First-principles data

Within mBEEF, hcp Ag [P6_3/mmc] (+2.25% [11-20]/[0001] shear strain) is found to have a DOS near EF (about ±0.2 eV) of 0.271 states/eV per atom, an avg. Fermi velocity vF of 14.05 10⁵ m/s, an E(ε) − E(0) of 0.401 meV atom⁻¹ and a shear stress of 0.457 GPa.
Within MS-B86bl, CaAg4P2 [Cmmm] (-0.8% biaxial strain in the (001) plane) is found to have a DOS near EF (about ±0.2 eV) of 0.246 states/eV per atom.
Within PBEsol, NbSiP [P4/nmm] is found to have a DOS near EF (about ±0.2 eV) of 0.222 states/eV per atom.
Within TPSS, Ti2AgAl3 [Cmmm] (+1.5% biaxial strain in the (010) plane) is found to have a DOS near EF (about ±0.2 eV) of 0.515 states/eV per atom.
Within HSE06, VPd2 [Immm] (under uniaxial strain of -0.8% in the [001] direction) is found to have a DOS near EF (about ±0.2 eV) of 0.628 states/eV per atom, an avg. Fermi velocity vF of 5.373 10⁵ m/s, an E(ε) − E(0) of 0.368 meV atom⁻¹ and a stress along the uniaxial loading direction (positive for tension) of -1.183 GPa.
Sc6SiGeC2 [Fm-3m] (-1.6% isotropic strain within the (001) plane) was studied in r2SCAN, where its DOS near EF (about ±0.2 eV) equals 0.438 states/eV per atom, its E(ε) − E(0) equals 8.352 meV atom⁻¹ and its average in-plane stress (σxx + σyy)/2 (tensile > 0) equals -5.020 GPa.
Within SG4, Lu2CuAl3 [P3m1] (on the lattice of Y2CuAl3) is found to have a DOS near EF (about ±0.2 eV) of 0.417 states/eV per atom.
Y3SbSe2 [Immm] (keeping the Y3SbTe2 lattice) was studied in BEEF-vdW, where its DOS near EF (about ±0.2 eV) equals 0.558 states/eV per atom.
Within LDA, CoAu [P4/nmm] is found to have a DOS near EF (about ±0.2 eV) of 0.828 states/eV per atom, an avg. Fermi velocity vF of 3.283 10⁵ m/s, a spin polarization near EF of -58.52 % and a highest spin moment of any atom of 1.629 μ_B.
Sc3VRu4 [P4/mmm] was studied in HSE06, where its DOS near EF (about ±0.2 eV) equals 0.325 states/eV per atom, its shear modulus (VRH average) equals 91.56 GPa, its E_Hill equals 235.4 GPa, its c11 equals 374.2 GPa, its c12 equals 90.89 GPa and its c13 equals 95.13 GPa.
Within SCAN, TiW2NbSi4 [Pmm2] is found to have a DOS near EF (about ±0.2 eV) of 0.441 states/eV per atom.
Within PBEsol, Cd2Ag3 [Immm] (under uniaxial strain of -1.5% in the [001] direction) is found to have a DOS near EF (about ±0.2 eV) of 0.272 states/eV per atom, an E(ε) − E(0) of 1.086 meV atom⁻¹ and a stress along the uniaxial loading direction (positive for tension) of -1.203 GPa.
CaGe2Al2 [P4/nmm] was studied in r2SCAN, where its DOS near EF (about ±0.2 eV) equals 0.306 states/eV per atom.
BaAuNiAs2 [I-4m2] was studied in v2-sregTM, where its DOS near EF (about ±0.2 eV) equals 0.678 states/eV per atom.
W2NiSi [P4/mmm] was studied in rev-vdW-DF2, where its DOS near EF (about ±0.2 eV) equals 0.628 states/eV per atom and its avg. Fermi velocity vF equals 4.485 10⁵ m/s.
V2PtSi2 [Immm] (keeping the V2NiSi2 lattice) was studied in HSE06, where its DOS near EF (about ±0.2 eV) equals 0.352 states/eV per atom.
Cd5Al3 [P4/mmm] (keeping the Ag5Al3 lattice) was studied in PBEsol, where its DOS near EF (about ±0.2 eV) equals 0.379 states/eV per atom.
RhCu2Mg3 [P4/mmm] was studied in rVV10, where its DOS near EF (about ±0.2 eV) equals 0.344 states/eV per atom.
Within HSE06, BaLaCuO4 [I4mm] (+3% isotropic strain within the (001) plane) (remark: doubtful: it relaxed to a cell whose proportions differ from the given one's by over 8%) is found to have a DOS near EF (about ±0.2 eV) of 0.237 states/eV per atom, an E(ε) − E(0) of 10.91 meV atom⁻¹ and an average in-plane stress (σxx + σyy)/2 (tensile > 0) of 3.549 GPa.
Ti5WSb2 [P-4m2] was studied in r2SCAN (remark: doubtful: the average over energy may be far from the value at the Fermi level itself, and can even change the other way), where its DOS near EF (about ±0.2 eV) equals 1.388 states/eV per atom.
LaIrIn3 [I4mm] was studied in LDA, where its DOS near EF (about ±0.2 eV) equals 0.565 states/eV per atom.
Within PBEsol+U+SOC, DyIrSi3 [I4mm] is found to have a DOS near EF (about ±0.2 eV) of 0.402 states/eV per atom, a highest spin moment of any atom of 4.827 μ_B and a largest orbital moment magnitude on any atom of 1.290 μ_B. Measurements on DyIrSi3 (I4mm) find an ordered moment of 8.7 μB (for Dy, average moment, incommensurate modulated structure, 161Dy Mossbauer).
Within rev-vdW-DF2, HfTa2W3 [P-3m1] is found to have a DOS near EF (about ±0.2 eV) of 0.992 states/eV per atom.
Mg2ScPt3 [P4/mmm] was studied in HSE06, where its DOS near EF (about ±0.2 eV) equals 0.230 states/eV per atom.
TaW2MoAs4 [Pmm2] (on the lattice of TaW2MoP4) was studied in SCAN, where its DOS near EF (about ±0.2 eV) equals 0.420 states/eV per atom.
Ti4Zn [I4/mmm] (-2.4% isotropic strain within the (100) plane) was studied in LDA, where its DOS near EF (about ±0.2 eV) equals 1.298 states/eV per atom.
Within r2SCAN+D3(BJ), VMoNbS6 [Cm] is found to have a DOS near EF (about ±0.2 eV) of 0.355 states/eV per atom.
Within PBEsol, MgNi2Zn3 [P6/mmm] is found to have a DOS near EF (about ±0.2 eV) of 0.425 states/eV per atom, a shear modulus (VRH average) of 55.45 GPa, an E_Hill of 143.3 GPa, a c11 of 170.4 GPa, a c12 of 75.40 GPa and a c13 of 78.01 GPa.
MgYSn2 [P4/mmm] (+2.25% [001]/[110] shear strain) was studied in PBEsol, where its DOS near EF (about ±0.2 eV) equals 0.465 states/eV per atom, its avg. Fermi velocity vF equals 6.914 10⁵ m/s, its E(ε) − E(0) equals 1.186 meV atom⁻¹ and its shear stress equals 0.692 GPa.
Ta2SiC [Immm] was studied in r2SCAN+SOC, where its DOS near EF (about ±0.2 eV) equals 0.246 states/eV per atom and its avg. Fermi velocity vF equals 5.486 10⁵ m/s.
SrHfPd2 [P4/mmm] was studied in PBEsol, where its DOS near EF (about ±0.2 eV) equals 0.597 states/eV per atom and its avg. Fermi velocity vF equals 4.438 10⁵ m/s.
LaIrGe [P4/nmm] was studied in r2SCAN, where its DOS near EF (about ±0.2 eV) equals 0.610 states/eV per atom.